## Cu1 Hf3 Na5 O18 Te3 [P-1]
r2SCAN results
net magnetization: 0.00 μ_B/atom

## (0001)-oriented B2 C4 Cs1 N1 surface [P3]
r2SCAN+rVV10 results
γ<sub>surf</sub>: 0.15 J m⁻²

## Cr6 Cs1 Te8 [P-3]
r2SCAN results
formation enthalpy: -0.53 eV atom⁻¹

## C2 Hf1 Ta2 [P-3m1]
r2SCAN results
volume: 13.4 Å³ per atom

## (110)-oriented Cu1 In1 Ir1 Y1 surface [F-43m]
r2SCAN results
vacuum work function: 3.76 eV

## Cd12 Gd1 Hg2 Li1 S16 [Cm]
r2SCAN+rVV10 results
volumetric mass density: 5.12 g/cc
energy relative to competing phases: 57 meV atom⁻¹
E<sub>coh</sub>: 3.08 eV atom⁻¹

## O6 Sr1 V2 [Pbcn]
HSE06 results
theoretical VBM–CBM gap: 3.43 eV

## KWO3 [Cmcm]
r2SCAN results
shear modulus G: 59 GPa
elastic modulus: 152 GPa

## C4 Ce1 Nb2 Ta1 [R-3m]
r2SCAN results
volumetric mass density: 9.33 g/cc
energy relative to competing phases: 34 meV atom⁻¹
E<sub>coh</sub>: 7.48 eV atom⁻¹
density of states at the Fermi level: 0.39 per eV per atom

## Na3 O3 Sb1 [I-43m]
r2SCAN results
shear modulus G: 33 GPa
elastic modulus: 79 GPa

## (001)-oriented As1 Ga3 Ta2 surface [Amm2]
r2SCAN results
γ<sub>surf</sub>: 1.18 J m⁻²

## B2 Ru1 [R-3m]
r2SCAN results
net magnetization: 0.00 μ_B/atom

## S2 Si1 [P-31c]
r2SCAN+D4 results
formation enthalpy: -0.65 eV atom⁻¹
observed: S2 Si1 (Ibam): formation enthalpy = -250.6 kJ/mol (298 K)

## ordered Mg<sub>0.75</sub>Zn<sub>0.25</sub>O [Pmma]
HSE06 results
min[E<sub>CB2</sub>(k) − E<sub>CB1</sub>(k)] for k near the CBM (HSE06, up to 5 eV): 2.42 eV

## As5 Nb6 Si7 [P4mm]
r2SCAN results
theoretical VBM–CBM gap: 0.00 eV

## As3 Sr3 Yb2 [P6<sub>3</sub>/mcm]
r2SCAN+rVV10 results
theoretical VBM–CBM gap: 0.00 eV